transition-state theory on r²SCAN+rVV10 predicts that the reaction O-H* + MoCl5 → O-MoCl4* + HCl at a full inhibitor layer of trimethoxy(phenyl)silane (bound by SiPh(OMe)3 + H* → SiC8H11O2* + CH4O; 2.1 per nm²), less one molecule per cell, on OH-terminated amorphous SiO2 (4.1 OH nm⁻²) (1.45 nm² surface unit cell, gas-phase pressure of 10 Pa) (remark: not checked against measurements; one patch of a glass that a learned potential made; the reference layer relaxed to a lower form; the slab has a lower form; with estimated vibrations) has a log10 k in s⁻¹ for the product desorption step at 400 °C of 12.6 and a log10 of the reaction probability per impingement at T = 400 °C of -4.8.
transition-state theory on r²SCAN+rVV10 predicts that the reaction N-H* + MoO2Cl2 → N-MoO2Cl* + HCl at a full inhibitor layer of acetic acid (bound by AcOH + NH2* → C2H3O2* + NH3; 4.3 per nm²), less one molecule per cell, on amorphous Si3N4 with surface densities of 4.3 NH2 and 4.3 NH per nm² (1.16 nm² surface unit cell, gas-phase pressure of 10 Pa) (remark: not checked against measurements; its edge-sharing tetrahedra may be unusually reactive; one patch of a glass that a learned potential made; the slab has a lower form; with estimated vibrations) has a log10 k in s⁻¹ for the product desorption step at 400 °C of 12.4 and a log10 of the reaction probability per impingement at T = 400 °C of -3.4.